Task: estimate the r2SCAN+rVV10 result for the band of the Si-N stretch of NH2 bonded to Si (mixed with the motion of the slab's own bonds; 2 modes per cell) at the reacting site before the step N-H* + Hf(MeCp)2Me(OMe) → N-Hf(MeCp)2(OMe)* + CH4 on (0001) surface of β-Si$_3$N$_4$ bearing 6.0 NH$_2$ and 6.0 NH per square nanometer (cell area 1.5 nm²) (remark: such values missed their lab check in r2SCAN+rVV10).
Answer: intensity-weighted centroid of the harmonic frequencies 836 cm⁻¹ and harmonic band position after H → D exchange 794 cm⁻¹

Q: What does r2SCAN+rVV10 give for the band of the antisymmetric deformation of SiH3 bonded to Si (mixed with the antisymmetric deformation of SiH3 bonded to Ge; 2 modes per cell) at the reacting site after the step Si2H6(g) → SiH3* + SiH3* (at the two atoms of one dimer (bare Si and bare Ge)) on Si (001) (2×1 phase, H-capped elsewhere) (cell area 2.4 nm²) (remark: the product may have lower forms)?
A: The intensity-weighted centroid of the harmonic frequencies is 934 cm⁻¹ and the harmonic band position after H → D exchange is 669 cm⁻¹.

Task: estimate the r2SCAN+rVV10 result for the band of the O-H stretch of OH bonded to Si (one mode per cell) at the reacting site after the step O-HfCl3* + H2O → O-HfCl2(OH)* + HCl (earlier: HfCl4 binds at O-H and loses Cl as HCl) on α-cristobalite SiO$_2$(101) surface with 4.9 single silanol groups per nm² (cell area 1.6 nm²) (remark: such values missed their lab check in r2SCAN+rVV10; the product may have lower forms).
Answer: harmonic vibrational frequency 3799 cm⁻¹, anharmonic vibrational frequency in the Morse approximation 3611 cm⁻¹ and harmonic band position after H → D exchange 2766 cm⁻¹

Q: What does rev-vdW-DF2 give for the band of the antisymmetric C-H stretch of CH3 bonded to N (one mode per cell) at the reacting site after the step SiMe3(NMe2) → SiMe3* + NMe2* on pristine α-Al$_2$O$_3$(0001) (cell area 1.4 nm²) (remark: such values missed their lab check in r2SCAN+rVV10; the product may have lower forms)?
A: The harmonic vibrational frequency is 2969 cm⁻¹.

Q: What does r2SCAN+rVV10 give for the band of the Mo-O stretch of O bonded to Mo (mixed with the twist of NH2 bonded to Al and Mo; bend of NH bonded to three Al; the lower in wavenumber of 2 such; one mode per cell) at the reacting site after the step N-H* + MoO2Cl2 → N-MoO2Cl* + HCl on (10-10) face of AlN whose topmost Al atoms each carry one NH$_2$ and whose topmost N atoms each carry one H (cell area 0.9 nm²) (remark: the product may have lower forms)?
A: The harmonic vibrational frequency is 899 cm⁻¹.

Q: What does ωB97X-D3(BJ) give for gaseous CoHF⁻ (triplet, anion of: fluorohydridocobalt)?
A: The harmonic vibrational wavenumber (mode 1 of 4, in increasing order) is 423 cm⁻¹, the harmonic vibrational wavenumber (mode 2 of 4, in increasing order) is 424 cm⁻¹, the harmonic vibrational wavenumber (mode 3 of 4, in increasing order) is 506 cm⁻¹ and the harmonic vibrational wavenumber (mode 4 of 4, in increasing order) is 1624 cm⁻¹.

Task: estimate the RPBE at r2SCAN's lattice result for interstitial H in monoclinic HfO2 [P21/c] (charge -1, C1 symmetry, local vibrational mode: the highest of 3).
Answer: harmonic frequency 1528 cm⁻¹

Task: estimate the DFT-r2SCAN result for Hf on Zr's site next to interstitial H in monoclinic ZrO2 [P21/c] (charge -1, C1 symmetry, local vibrational mode: the 2nd highest of 3).
Answer: harmonic frequency 1352 cm⁻¹ and harmonic LVM frequency ω after D-for-H substitution at the defect 971 cm⁻¹

Task: estimate the ωB97X-D3(BJ) result for gaseous NiCl2⁻ (doublet, anion of: nickel dichloride).
Answer: harmonic vibrational wavenumber (mode 1 of 4, in increasing order) 89 cm⁻¹, harmonic vibrational wavenumber (mode 2 of 4, in increasing order) 113 cm⁻¹, harmonic vibrational wavenumber (mode 3 of 4, in increasing order) 282 cm⁻¹ and harmonic vibrational wavenumber (mode 4 of 4, in increasing order) 399 cm⁻¹

Task: estimate the ωB97X-D3(BJ) result for gaseous BiI2 (name: bismuth diiodide).
Answer: harmonic vibrational wavenumber (mode 1 of 3, in increasing order) 58 cm⁻¹, harmonic vibrational wavenumber (mode 2 of 3, in increasing order) 195 cm⁻¹ and harmonic vibrational wavenumber (mode 3 of 3, in increasing order) 200 cm⁻¹

Q: What does RPBE give for N on the S site neighboring Ta on the Mo site in molybdenite (molybdenum disulphide) [P6$_3$/mmc, no. 194] (2H polytype, at the measured lattice, charge 0, Cs symmetry, local vibrational mode: the 2nd highest of 4)?
A: The harmonic frequency is 587 cm⁻¹.

Task: estimate the rev-vdW-DF2 result for the band of the Ge-H stretch of GeH bonded to two Ge and Si (mixed with the Ge-H stretch of GeH bonded to Ge and two Si; one mode per cell) on Si0.5Ge0.5(100), with OH on each dimer's Si and H on its Ge, on alternate sides of the row (1.2 nm² cell) (remark: one random arrangement of the alloy).
Answer: harmonic vibrational frequency 1965 cm⁻¹

Q: What does PBEsol at r2SCAN's lattice give for Si on the C site neighboring an O interstitial defect in 4H-silicon carbide [P6$_3$mc, no. 186] (4H polytype, charge 0, C1 symmetry, local vibrational mode: the 2nd highest of 3 found about its light atoms, an asymmetric Si-Si-Si stretch, in a phonon gap) (remark: its lab check passed, but had no case like this; the structure changed as it relaxed)?
A: The harmonic frequency is 676 cm⁻¹.

Task: estimate the DFT-r2SCAN result for N on the P site neighboring O on the P site in zinc-blende indium phosphide (charge 0, Cs symmetry, local vibrational mode: the 2nd highest of 6).
Answer: harmonic frequency 444 cm⁻¹, ω$_{harm}$ (64-site cell, 1 k-point) 443 cm⁻¹ and localised-mode wavenumber in the harmonic approximation for ¹⁵N rather than ¹⁴N on the defect's N site 430 cm⁻¹

Q: What does HSE06 at r2SCAN's lattice give for B on the Ga site neighboring F on the N site in alpha-gallium nitride (charge 0, C3v symmetry, local vibrational mode: the highest of 5)?
A: The harmonic frequency is 967 cm⁻¹.

Q: What does DFT-PBEsol give for a H interstitial defect neighboring a H interstitial defect in tungstenite (tungsten disulfide) [P6$_3$/mmc, no. 194] (2H polytype, at the measured lattice, charge 0, C2h symmetry, local vibrational mode: the highest of 5, mainly a stretch of H-H)?
A: The harmonic frequency is 3816 cm⁻¹.

Task: estimate the DFT-PBEsol result for the band of the Co-S stretch of S bonded to C and three Co (mixed with the motion of the slab's own bonds; one mode per cell) at the reacting site after the step EtSH → SEt* + H* (EtSH dissociates at a bond to H) on bare Co(0001) (0.8 nm² cell) (remark: such values missed their lab check in r2SCAN+rVV10; the product may have lower forms).
Answer: harmonic vibrational frequency 343 cm⁻¹